Relaxed structures from a DFT study of Au on Ga's site at the Ga core of the Frank partial of vacancy type in GaAs (F-43m)

They can include metastable forms and reference structures, such as a clean host or a free molecule. Learned potentials proposed many of the starting structures, and made any amorphous part.

The defect in the dipole's cell (As308AuGa307, charge -2), relaxed in r2SCAN:
616
Lattice="21.3215 -21.2769 -1.8854 20.0624 21.2769 1.9412 0 0 16.0337" pbc="T T T"
Ga 26.289 -11.029 0.034
As 26.296 -8.575 0.042
Ga 28.549 -7.606 0.016
As 33.065 -7.459 0.039
Ga 7.86 -6.635 0.039
As 28.534 -5.207 0.03
As 7.91 -4.165 0.029
Ga 10.273 -3.612 -0.031
Ga 3.348 -2.953 0.026
As 24.059 -2.103 0.041
Ga 26.347 -1.29 0.05
As 3.494 -0.467 0.039
As 37.709 -0.356 0.037
As 19.101 -18.34 0.08
Ga 21.485 -17.577 0.087
As 21.581 -15.113 0.069
Ga 23.937 -14.331 0.06
Ga 16.952 -14.083 0.071
As 23.969 -11.869 0.053
As 17.005 -11.621 0.067
Ga 19.349 -10.939 0.065
Ga 12.426 -10.393 0.07
As 19.38 -8.492 0.066
As 12.441 -7.939 0.086
Ga 21.703 -7.747 0.059
Ga 14.81 -7.385 0.059
Ga 35.266 -6.263 0.052
As 21.71 -5.306 0.063
As 14.842 -4.954 0.064
Ga 24.013 -4.532 0.054
Ga 17.19 -4.327 0.074
Ga 30.574 -3.857 0.057
As 35.271 -3.738 0.053
Ga 37.626 -2.855 0.052
As 17.233 -1.91 0.104
Ga 19.546 -1.173 0.092
Ga 12.698 -0.594 0.101
Ga 29.545 -1.693 0.188
Ga 14.963 2.103 0.225
As 12.604 1.736 0.876
Ga 9.474 7.572 1.794
As 7.357 6.188 1.942
As 14.1 7.638 1.917
As 9.532 10.027 1.886
As 16.31 11.019 1.947
Ga 11.687 11.333 1.916
Ga 27.457 -14.281 2.039
As 27.472 -11.782 2.047
Ga 29.686 -10.611 2.025
As 29.757 -8.154 2.049
Ga 27.432 -4.376 2.03
As 4.501 -3.831 2.029
Ga 6.889 -3.161 2.032
Ga 34.013 -2.955 2.049
As 27.704 -1.963 1.982
As 7.168 -0.647 2.022
As 34.063 -0.299 2.024
Ga 4.808 0.323 2.018
Ga 38.947 0.454 2.041
Ga 31.909 1.082 1.982
As 22.999 1.177 2.05
Ga 25.32 1.939 2.025
As 4.964 2.823 2.008
Ga 7.372 3.614 2.018
As 32.182 3.555 1.968
Ga 34.559 4.066 2.002
As 25.308 4.353 2.019
Ga 27.651 4.938 2.008
Ga 20.834 5.298 2.033
As 34.662 6.548 2.002
As 27.721 7.374 1.99
As 20.849 7.74 1.996
Ga 30.099 7.882 1.99
Ga 23.165 8.476 1.997
Ga 16.341 8.577 1.964
As 30.119 10.338 1.988
As 23.187 10.922 1.981
Ga 25.526 11.606 1.984
Ga 18.613 11.863 1.962
As 25.559 14.055 1.974
As 18.636 14.32 1.951
Ga 20.974 15.104 1.962
As 21.042 17.565 1.953
As 22.675 -18.404 2.097
Ga 17.928 -17.488 2.083
As 25.115 -15.143 2.068
As 18.064 -15.004 2.074
Ga 20.422 -14.271 2.075
As 20.481 -11.808 2.068
As 13.548 -11.314 2.065
Ga 22.816 -11.036 2.061
Ga 15.901 -10.701 2.071
As 22.844 -8.581 2.06
As 15.923 -8.253 2.075
Ga 25.156 -7.754 2.052
As 8.953 -7.558 2.051
Ga 18.272 -7.614 2.071
Ga 11.304 -6.957 2.062
Ga 31.892 -6.773 2.053
As 25.163 -5.309 2.054
As 18.296 -5.179 2.078
As 11.319 -4.473 2.07
Ga 20.613 -4.447 2.07
As 31.85 -4.279 2.1
Ga 13.729 -4.112 2.07
As 20.69 -2.012 2.078
As 13.7 -1.718 2.083
Ga 23.006 -1.256 2.075
Ga 16.079 -1.08 2.096
As 16.261 1.31 2.103
Ga 18.53 2.089 2.074
As 18.544 4.52 2.051
Ga 13.999 5.247 2.125
As 11.572 4.739 2.534
As 12.747 1.497 3.392
As 10.85 6.873 3.665
Ga 12.906 8.255 3.898
As 12.906 10.679 3.91
As 15.151 14.24 3.938
As 17.505 17.596 3.941
As 19.968 20.878 3.942
As 12.445 -7.926 4.043
Ga 28.509 -7.547 4.043
As 33.102 -7.536 4.015
As 35.291 -3.746 4.03
Ga 3.348 -2.957 4.025
Ga 26.505 -1.236 4.04
As 3.499 -0.472 3.997
As 37.711 -0.352 4.041
Ga 1.158 0.399 3.99
Ga 35.351 0.508 4.027
As 30.633 0.78 3.991
As 26.417 1.151 4.037
Ga 15.045 2.107 4.035
As 8.552 2.618 4.046
As 35.614 3.059 4.016
Ga 3.743 3.657 3.994
As 28.738 4.178 4.039
As 21.924 4.448 4.042
Ga 31.135 4.513 4.006
Ga 24.236 5.181 4.044
As 31.21 6.972 3.998
Ga 33.576 7.504 4.008
As 24.275 7.616 4
As 17.441 7.775 3.989
Ga 26.614 8.275 3.983
Ga 19.738 8.583 4
As 26.639 10.712 3.982
As 19.748 11.032 3.975
Ga 29.012 11.259 3.993
Ga 15.134 11.763 3.95
Ga 22.074 11.796 3.982
As 22.117 14.254 3.97
Ga 24.469 14.972 3.979
Ga 17.464 15.127 3.952
Ga 19.868 18.4 3.951
As 19.102 -18.343 4.092
Ga 21.485 -17.581 4.101
As 21.577 -15.118 4.083
Ga 23.932 -14.337 4.076
Ga 16.959 -14.077 4.076
As 23.959 -11.874 4.068
As 17.011 -11.616 4.072
Ga 26.274 -11.03 4.052
Ga 19.356 -10.932 4.073
Ga 12.433 -10.38 4.056
As 26.282 -8.575 4.061
As 19.388 -8.484 4.073
Ga 21.713 -7.738 4.065
Ga 14.811 -7.363 4.086
Ga 7.853 -6.63 4.055
Ga 35.274 -6.279 4.054
As 21.726 -5.294 4.068
As 28.491 -5.156 4.074
As 14.837 -4.927 4.098
Ga 24.03 -4.508 4.056
Ga 17.191 -4.323 4.084
As 7.895 -4.157 4.061
Ga 37.636 -2.851 4.052
As 24.175 -2.078 4.058
As 17.248 -1.905 4.078
Ga 19.567 -1.17 4.072
Ga 12.703 -0.786 4.14
Ga 8.242 0.118 4.147
As 19.573 1.262 4.101
Ga 21.88 2.01 4.058
As 15.173 4.499 4.09
Ga 17.436 5.342 4.051
Ga 30.6 -3.937 4.225
Ga 10.263 -3.636 4.176
Au 30.234 -1.584 4.326
Ga 11.029 3.09 4.252
As 10.346 -1.218 4.817
Ga 28.621 1.878 4.766
Ga 9.557 7.328 5.79
As 9.595 9.867 5.838
As 7.345 6.149 5.904
As 13.996 7.513 5.941
Ga 11.703 11.267 5.909
As 27.486 -11.804 6.044
Ga 29.712 -10.665 5.966
As 29.767 -8.202 6.015
As 4.465 -3.846 6.038
Ga 34.075 -3.008 6.043
As 34.106 -0.332 6.021
Ga 4.66 0.343 6.028
Ga 38.955 0.45 6.049
Ga 31.989 1.063 5.981
Ga 25.256 1.889 6.048
As 4.947 2.825 5.998
Ga 7.371 3.605 6.018
As 32.2 3.554 6.024
Ga 34.565 4.08 6.022
As 25.353 4.33 6.031
Ga 27.676 5.073 6.034
Ga 20.818 5.286 6.045
As 34.671 6.558 6.015
As 27.708 7.473 6.015
As 20.86 7.731 5.999
Ga 30.103 7.899 6.003
Ga 16.251 8.509 5.983
Ga 23.174 8.476 6.002
As 30.128 10.352 6.001
As 23.188 10.92 5.987
As 16.283 10.972 5.963
Ga 25.53 11.587 5.992
Ga 18.59 11.841 5.975
As 25.557 14.042 5.986
As 18.625 14.304 5.961
Ga 20.965 15.096 5.969
As 21.04 17.56 5.958
As 22.686 -18.404 6.11
Ga 17.926 -17.492 6.093
As 25.133 -15.146 6.077
As 18.055 -15.008 6.083
Ga 20.413 -14.275 6.085
Ga 27.49 -14.305 6.052
As 20.472 -11.813 6.079
As 13.535 -11.303 6.074
Ga 22.805 -11.041 6.072
Ga 15.896 -10.72 6.078
As 22.829 -8.588 6.073
As 15.924 -8.276 6.078
Ga 25.135 -7.765 6.065
As 8.967 -7.565 6.058
Ga 18.27 -7.621 6.079
Ga 11.353 -7.085 6.076
Ga 31.965 -6.952 6.056
As 25.112 -5.326 6.076
As 18.295 -5.188 6.083
As 11.405 -4.657 6.084
Ga 20.612 -4.454 6.075
As 32.039 -4.524 6.085
Ga 27.36 -4.403 6.087
Ga 13.742 -4.008 6.104
Ga 6.83 -3.161 6.062
As 20.683 -2.021 6.077
As 13.851 -1.564 6.146
Ga 23.014 -1.269 6.067
Ga 16.203 -1.035 6.094
As 6.919 -0.631 6.083
As 22.963 1.163 6.059
As 16.062 1.367 6.14
Ga 18.398 2.104 6.086
As 18.514 4.532 6.074
Ga 13.902 5.067 6.078
As 27.499 -1.987 6.157
As 12.107 3.427 6.387
Ga 29.877 -1.778 6.857
Ga 28.641 1.787 7.241
As 10.377 -1.181 7.343
As 10.703 6.857 7.848
Ga 30.611 -3.816 7.938
As 30.563 0.409 7.864
Ga 12.835 8.189 7.941
As 12.874 10.645 7.942
As 17.503 17.598 7.95
Ga 28.55 -7.565 8.037
As 7.909 -4.163 8.046
Ga 10.273 -3.611 7.985
Ga 3.347 -2.953 8.044
Ga 8.329 0.215 7.963
Ga 1.155 0.399 8.03
Ga 35.348 0.495 8.02
As 8.582 2.825 8.046
As 35.616 3.041 8.019
Ga 3.762 3.656 8.004
As 28.746 4.098 7.999
As 21.928 4.445 8.043
Ga 31.125 4.518 8.014
Ga 24.237 5.179 8.016
As 31.202 6.972 8.015
Ga 33.567 7.506 8.017
As 24.271 7.616 8.012
As 17.449 7.774 7.984
Ga 26.608 8.281 8.034
Ga 19.744 8.58 7.992
As 26.633 10.715 8.011
As 19.749 11.028 7.98
Ga 29.005 11.256 8.005
Ga 15.107 11.747 7.959
Ga 22.072 11.791 7.988
As 15.142 14.233 7.951
As 22.108 14.247 7.977
Ga 24.455 14.961 7.984
Ga 17.458 15.126 7.961
Ga 19.872 18.402 7.96
As 19.993 20.88 7.95
As 19.101 -18.343 8.099
Ga 21.485 -17.578 8.106
As 21.58 -15.114 8.087
Ga 23.937 -14.33 8.078
Ga 16.93 -14.108 8.086
As 23.971 -11.868 8.071
As 16.992 -11.64 8.085
Ga 26.291 -11.022 8.052
Ga 19.338 -10.95 8.083
Ga 12.423 -10.398 8.09
As 26.301 -8.565 8.059
As 19.373 -8.5 8.084
As 12.44 -7.942 8.105
Ga 21.696 -7.75 8.08
As 33.104 -7.532 8.098
Ga 14.81 -7.386 8.077
Ga 7.859 -6.632 8.056
Ga 35.277 -6.278 8.071
As 21.702 -5.307 8.086
As 28.542 -5.155 8.065
As 14.844 -4.955 8.08
Ga 24.002 -4.524 8.089
Ga 17.192 -4.327 8.088
As 35.293 -3.748 8.07
Ga 37.638 -2.856 8.071
As 24.073 -2.092 8.119
As 17.245 -1.909 8.108
Ga 19.564 -1.176 8.088
Ga 12.699 -0.593 8.114
As 3.493 -0.468 8.057
As 37.71 -0.358 8.055
As 26.418 1.141 8.051
As 19.576 1.256 8.058
Ga 21.88 2.006 8.062
As 15.116 4.513 8.121
Ga 17.393 5.344 8.082
Ga 26.357 -1.245 8.155
Ga 14.96 2.111 8.237
Ga 10.731 4.356 8.161
As 12.602 1.737 8.891
Ga 9.473 7.564 9.811
Ga 31.822 0.912 9.936
As 14.096 7.642 9.947
As 9.532 10.016 9.9
Ga 29.689 -10.612 10.035
Ga 31.882 -6.744 10.041
As 31.848 -4.225 10.022
As 4.5 -3.829 10.046
Ga 6.888 -3.159 10.048
As 7.169 -0.646 10.039
As 34.062 -0.321 10.027
Ga 4.808 0.322 10.036
As 4.965 2.822 10.026
As 32.132 3.428 9.995
Ga 7.372 3.612 10.036
Ga 34.514 4.008 10.016
As 25.304 4.353 10.043
Ga 27.655 4.912 10.019
Ga 20.832 5.298 10.044
As 7.357 6.185 9.96
As 34.636 6.505 10.018
As 27.722 7.354 10.014
As 20.846 7.739 10.01
Ga 30.095 7.877 10.02
Ga 23.161 8.476 10.011
Ga 16.34 8.576 9.982
As 30.116 10.334 10.013
As 23.185 10.923 9.996
As 16.308 11.018 9.968
Ga 11.704 11.28 9.965
Ga 25.523 11.609 10.004
Ga 18.612 11.863 9.98
As 25.557 14.058 9.992
As 18.635 14.32 9.969
Ga 20.973 15.104 9.98
As 21.042 17.565 9.971
As 22.676 -18.405 10.114
Ga 17.921 -17.496 10.099
As 25.116 -15.143 10.085
As 18.053 -15.015 10.09
Ga 20.413 -14.278 10.091
Ga 27.457 -14.281 10.055
As 20.473 -11.815 10.085
As 27.474 -11.781 10.063
As 13.535 -11.341 10.081
Ga 22.81 -11.042 10.076
Ga 15.888 -10.72 10.088
As 22.837 -8.588 10.079
As 15.913 -8.269 10.092
As 29.762 -8.153 10.054
Ga 25.149 -7.761 10.066
As 8.951 -7.556 10.068
Ga 18.261 -7.625 10.089
Ga 11.302 -6.958 10.078
As 25.149 -5.318 10.079
As 18.284 -5.19 10.096
As 11.318 -4.474 10.086
Ga 20.599 -4.456 10.091
Ga 27.411 -4.379 10.083
Ga 13.729 -4.113 10.085
Ga 34.038 -2.946 10.051
As 20.65 -2.019 10.1
As 13.7 -1.718 10.093
Ga 22.95 -1.254 10.102
Ga 16.079 -1.079 10.099
Ga 38.944 0.451 10.058
As 22.993 1.177 10.072
As 16.26 1.311 10.113
Ga 25.317 1.94 10.059
Ga 18.529 2.089 10.083
As 18.541 4.519 10.063
Ga 13.999 5.25 10.148
As 27.63 -1.966 10.165
As 11.573 4.738 10.555
As 12.747 1.496 11.406
As 10.851 6.872 11.685
Ga 29.488 -1.696 11.924
Ga 12.909 8.249 11.94
As 33.063 -7.454 12.048
Ga 3.349 -2.956 12.044
As 3.498 -0.472 12.015
Ga 1.157 0.398 12.008
As 30.517 0.487 11.997
Ga 35.339 0.501 12.031
Ga 15.046 2.104 12.05
As 35.604 3.038 12.029
Ga 3.744 3.657 12.011
As 28.721 4.095 12.05
Ga 31.111 4.443 12.019
As 31.198 6.917 12.015
Ga 33.559 7.471 12.025
As 24.27 7.62 12.017
As 17.441 7.773 12.007
Ga 26.611 8.27 11.997
Ga 19.738 8.582 12.015
As 12.912 10.672 11.968
As 26.637 10.709 11.998
As 19.748 11.032 11.992
Ga 29.008 11.261 12.01
Ga 15.138 11.762 11.974
Ga 22.073 11.796 11.997
As 15.154 14.239 11.965
As 22.117 14.254 11.987
Ga 24.468 14.974 11.997
Ga 17.466 15.125 11.974
As 17.506 17.595 11.963
Ga 19.869 18.399 11.972
As 19.966 20.877 11.961
As 19.101 -18.345 12.106
Ga 21.485 -17.582 12.117
As 21.576 -15.118 12.098
Ga 23.932 -14.336 12.092
Ga 16.932 -14.11 12.093
As 23.96 -11.873 12.083
As 16.993 -11.644 12.089
Ga 19.339 -10.952 12.09
Ga 26.275 -11.03 12.069
Ga 12.428 -10.391 12.069
As 26.285 -8.575 12.073
As 19.373 -8.503 12.091
As 12.44 -7.935 12.058
Ga 21.698 -7.756 12.085
Ga 28.522 -7.576 12.057
Ga 14.805 -7.37 12.101
Ga 7.852 -6.628 12.072
Ga 35.269 -6.265 12.072
As 21.703 -5.316 12.091
As 28.518 -5.188 12.078
As 14.829 -4.934 12.114
Ga 24.005 -4.54 12.086
Ga 17.181 -4.328 12.101
As 7.895 -4.155 12.077
Ga 30.556 -3.835 12.069
As 35.276 -3.741 12.056
Ga 37.629 -2.855 12.072
As 24.03 -2.111 12.117
As 17.221 -1.909 12.092
Ga 26.313 -1.306 12.107
Ga 19.529 -1.167 12.088
As 37.702 -0.356 12.058
As 26.37 1.098 12.078
As 19.561 1.263 12.116
Ga 21.866 2.015 12.073
As 8.553 2.617 12.064
As 15.175 4.496 12.11
As 21.917 4.452 12.057
Ga 24.228 5.187 12.06
Ga 17.437 5.34 12.067
Ga 10.263 -3.635 12.192
Ga 12.706 -0.787 12.154
Ga 8.244 0.118 12.165
Ga 11.03 3.089 12.271
As 10.348 -1.217 12.834
Ga 28.59 1.793 12.799
Ga 9.557 7.334 13.806
As 7.345 6.152 13.921
As 9.599 9.879 13.852
Ga 11.685 11.324 13.94
Ga 29.721 -10.664 13.981
As 29.781 -8.194 14.03
As 34.121 -0.346 14.049
Ga 4.661 0.344 14.045
Ga 31.906 0.84 14.014
As 4.948 2.825 14.015
As 32.141 3.397 14.018
Ga 7.372 3.606 14.035
Ga 34.51 4.01 14.034
As 25.337 4.331 14.047
Ga 27.669 5.045 14.036
As 34.638 6.504 14.032
As 27.705 7.449 14.02
As 14.004 7.501 13.97
As 20.859 7.733 14.016
Ga 30.098 7.885 14.008
Ga 16.255 8.507 14.003
Ga 23.171 8.48 14.019
As 30.123 10.341 14.011
As 23.187 10.923 14.003
As 16.287 10.971 13.985
Ga 25.529 11.589 14.006
Ga 18.593 11.839 13.994
As 25.557 14.043 14.002
As 18.628 14.303 13.981
Ga 20.967 15.096 13.988
As 21.041 17.559 13.977
As 22.686 -18.403 14.125
Ga 17.927 -17.49 14.106
As 25.133 -15.144 14.093
As 18.056 -15.007 14.1
Ga 20.414 -14.273 14.099
Ga 27.491 -14.303 14.068
As 20.476 -11.81 14.095
As 27.489 -11.8 14.059
As 13.531 -11.309 14.087
Ga 22.811 -11.035 14.087
Ga 15.892 -10.726 14.092
As 22.842 -8.579 14.088
As 15.918 -8.282 14.093
Ga 25.153 -7.747 14.079
As 8.966 -7.566 14.071
Ga 18.263 -7.627 14.095
Ga 11.351 -7.086 14.09
Ga 31.898 -6.772 14.059
As 25.16 -5.301 14.085
As 18.283 -5.195 14.101
As 11.403 -4.658 14.1
Ga 20.598 -4.461 14.095
Ga 27.427 -4.355 14.079
As 31.888 -4.267 14.07
Ga 13.739 -4.01 14.121
As 4.466 -3.846 14.056
Ga 6.832 -3.16 14.079
Ga 34.067 -2.963 14.066
As 20.612 -2.027 14.102
As 27.744 -1.936 14.087
Ga 22.914 -1.263 14.1
Ga 16.196 -1.037 14.117
As 6.919 -0.631 14.1
Ga 38.951 0.449 14.065
As 22.935 1.167 14.078
Ga 25.226 1.895 14.064
Ga 18.393 2.105 14.104
As 18.513 4.531 14.091
Ga 13.906 5.057 14.101
Ga 20.815 5.289 14.063
As 13.846 -1.566 14.166
As 16.059 1.364 14.157
As 12.106 3.423 14.408
Ga 28.608 1.801 15.279
As 10.376 -1.181 15.361
As 10.702 6.865 15.863
Ga 8.329 0.215 15.98
Ga 1.155 0.4 16.046
As 30.549 0.502 16.043
As 26.394 1.111 16.045
As 35.615 3.044 16.038
Ga 3.763 3.657 16.02
As 28.734 4.108 16.02
Ga 31.119 4.502 15.993
Ga 24.233 5.186 16.034
As 31.199 6.959 16.011
Ga 33.563 7.499 16.028
As 24.27 7.62 16.027
As 17.454 7.772 16.003
Ga 12.832 8.201 15.953
Ga 26.608 8.278 16.038
Ga 19.747 8.579 16.012
As 12.87 10.663 15.951
As 26.634 10.712 16.02
As 19.752 11.027 15.998
Ga 29.005 11.254 16.015
Ga 15.108 11.755 15.975
Ga 22.075 11.791 16.006
As 15.137 14.24 15.968
As 22.11 14.247 15.995
Ga 24.457 14.961 16.001
Ga 17.456 15.125 15.978
As 17.498 17.598 15.968
Ga 19.869 18.402 15.978
As 19.99 20.881 15.967
Ga 35.35 0.503 16.069
As 19.567 1.258 16.08
Ga 21.869 2.012 16.085
As 8.582 2.826 16.063
As 21.925 4.449 16.063
As 15.122 4.504 16.14
Ga 17.396 5.342 16.102
Ga 10.729 4.362 16.176
